Compound, Case, Functional, Remark, Result
(0001)-oriented beta-Si3N4 with surface concentrations of 6.0 NH2/nm2 and 6.0 NH/nm2, "reaction N-SiH2(NHtBu)* + H → N-SiH2* + tBuNH2 (ligand's removal by a hydrogen atom; following N-H* + SiH2(NHtBu)2 → N-SiH2(NHtBu)* + tBuNH2; the grafted Si is bonded to one NH of the surface), in-plane supercell area of 1.50 nm²", r2SCAN+rVV10, not checked against measurements; the saddle covers only part of the step, energy barrier relative to the adsorbed reactants 0.44 eV; transition-state energy relative to the separated reactants 0.30 eV; reverse barrier from the adsorbed products 0.29 eV
amorphous SiO2 with 4.1 F per nm², "etch step (*O)2SiF2 + Cl2(g) → (*O)SiClF2 + *OCl (Cl2 breaking the Si-O back bond), at a site where one Si atom starts bonded to F at 1.56, F at 1.58, O at 1.60, O at 1.61 Å, 1.45 nm² cell", ωB97M-V//r2SCAN+rVV10 with a CCSD(T) cluster correction, "r2SCAN+rVV10 missed its lab check on barriers; a lower path may exist; one patch of a glass that a learned potential made; one site of one small amorphous model; the surface is metastable, as it has a lower form", "activation barrier relative to the adsorbed state 3.52 eV; transition-state energy relative to the separated reactants 3.15 eV; reverse activation energy 1.68 eV; overall activation energy, taken as the largest climb from any state to a later one 3.52 eV"
Ge(001) surface with a 2×1 surface unit cell and H termination, "reaction H* + H* → H2(g) (recombinative desorption) at facing atoms of two dimer rows (Ge-H and Ge-H), A = 2.56 nm² per surface cell", HSE06-D3(BJ)//r2SCAN+rVV10, r2SCAN+rVV10 missed its lab check on barriers, reaction barrier 2.20 eV; reverse barrier from the adsorbed products 0.54 eV
Si(100)-2×1 with the dangling bond of every dimer atom saturated by one F, "etch step (*Si)2CF2 → the surface without it + CF2(g) (CF2 leaving; once the site has reacted with 1 F2; C in place of the reacting Si atom), simulation cell of 1.18 nm²", HSE06-D3(BJ)//r2SCAN+rVV10 with a ωB97M-V cluster correction, r2SCAN+rVV10 missed its lab check on barriers; no saddle was found, activation barrier 3.45 eV
"aminated monoclinic HfO2(001), with 3.8 bridging NH2 and 3.8 bridging OH per nm²", "reaction N-H* + ZnEt2 → N-ZnEt* + C2H6 (first ligand exchange), in-plane supercell area of 1.06 nm²", RPBE//r2SCAN+rVV10, r2SCAN+rVV10 missed its lab check on barriers, "energy barrier relative to the adsorbed reactants 1.27 eV; transition-state energy relative to the separated reactants 1.86 eV; reverse barrier from the adsorbed products 1.90 eV; overall kinetic barrier (largest E_later − E_earlier over all pairs of states, counting desorption) 1.86 eV"
dimerized Si0.5Ge0.5(100)-(2×1) with all dimer atoms singly capped by chlorine, "etch step (*Ge)SiCl3 + *Ge-Cl → *Ge + *Ge + SiCl4(g) (SiCl4 leaving, with a neighbour's Cl; once the site has reacted with 2 Cl2), at the Si that starts bonded to Cl at 2.07, Cl at 2.07, Cl at 2.08, Cl at 2.68 and Ge at 2.55 Å, whose 2.55 Å bond breaks, 1.22 nm² cell", RPBE//r2SCAN+rVV10, r2SCAN+rVV10 missed its lab check on barriers; includes the strain of a crowded layer; one random arrangement of the alloy, "activation barrier -0.03 eV; overall barrier height (greatest energy of any state above any preceding one, desorption steps included) 0.00 eV"
fluorinated wurtzite ZnO(10-10) with 11.9 F/nm², "ligand transfer F* + B(NMe2)3 → NMe2* + BF(NMe2)2, which hands NMe2 to a top Zn atom (originally bonded to 4 F and 1 O), surface area of 1.34 nm² per cell", RPBE//r2SCAN+rVV10, "r2SCAN+rVV10 missed its lab check on barriers; a structure isn't fully relaxed; its electronic state is in doubt; other bonds change too; the path was followed in a higher electronic state; the surface is metastable, as it has a lower form", activation barrier relative to the adsorbed state 1.76 eV; transition-state energy relative to the separated reactants 2.01 eV; reverse barrier from the adsorbed products 1.41 eV